DFT results

Task: estimate the RPBE result for Mg migration in bulk Mo (remark: the same calculation in r2SCAN missed its lab check).
Answer: Mg–V pair migration energy (Mo sites) 1.25 eV